Simulation summary

Q: What does DFT (PBEsol) give for AuCu$_{4}$Th (space group #216)?
A: The bulk elastic modulus is 146 GPa.

Q: What does r2SCAN meta-GGA give for Re$_{4}$As$_{5}$S$_{4}$ (space group #216)?
A: The bulk elastic modulus is 103 GPa.